Computed values

Bi2 Ca1 in Cmcm / PBE / ΔEf: -0.55 eV/atom
C: diamond with 1 S, 2 Si and 1 H added, and 3 C removed, in charge state −1, structure 78d255 / PBEsol / net change in energy since the start: -0.92 eV